DFT results

Al(N(CH3)2)(EtCp) adsorbed on Al-terminated RuAl(100) / rev-vdW-DF2 / net Bader charge on the adsorbate 0.11 e / work function change on adsorption (one adsorbate per 1.61 nm²) -0.40 eV / highest harmonic wavenumber of the adsorbate 3130 cm-1